Crystal & Symmetry & System & expt. & Functional & Remark & Theoretical bandgap [eV] \\
\hline
orthorhombic ordered GeSe$_{0.5}$Te$_{0.5}$ & Pmm2, no. 25 & - & - & DFT (r2SCAN) & - & 0.16 \\
monoclinic ordered In$_{0.25}$Al$_{0.75}$Te$_{0.25}$Se$_{0.75}$ & Cm, no. 8 & - & - & DD-r²SCANH & - & 2.12 \\
rhombohedral Pb$_3$CdS$_2$Se$_2$ & R3m, no. 160 & -4.5% uniaxial strain along [11-20], other dimensions held & - & hybrid DFT (HSE06) & - & 0.67 \\
trigonal HfZrTiSe$_6$ & P312, no. 149 & at 1.5 GPa & - & HSE06+D3(BJ) & - & 0.15 \\
triclinic LaSeO$_3$F & P-1, no. 2 & -4.5% uniaxial strain along [001], other dimensions held & - & M08-SO & - & 8.26 \\
cubic LaCu$_4$Pd & F-43m, no. 216 & - & - & vdW-DF2 & - & 0.00 \\
Nb2CN & P63/mmc & - & - & hybrid DFT (HSE06) & - & 0.00 \\
hexagonal Ti$_4$RuAlN$_2$ & P-6m2, no. 187 & - & - & HISS & - & 0.00 \\
tetragonal VAu$_3$ & P4/nmm, no. 129 & - & - & MS0 & doubtful: it relaxed to a cell whose proportions differ from the given one's by over 8% & 0.00 \\
Tl₂SeSO₅ & #1 & on the lattice of Cs2SeSO5 & - & DD-r²SCANH & - & 6.22 \\
L12 TiIr3 & Pm-3m & at 10 GPa & - & hybrid DFT (HSE06) & - & 0.00 \\
TlSbF4 & C2 & - & - & HISS & - & 5.89 \\
monoclinic AgCuIn$_2$Se$_2$Te$_2$ & C2, no. 5 & - & - & hybrid DFT (HSE06) & - & 0.83 \\
rhombohedral ZnIn$_2$Se$_4$ (zinc indium selenide) & R3m, no. 160 & on the lattice of ZnIn2S4 & unstrained ZnIn2Se4 (defect chalcopyrite, I-4): band gap 1.82 eV (298 K) & rVV10 & - & 0.18 \\
Ti3Mo2Al & P4/mmm & - & - & hybrid DFT (HSE06) & - & 0.00 \\
monoclinic ScAlTe$_3$ & P2$_1$/m, no. 11 & - & - & SCAN0 & - & 2.50 \\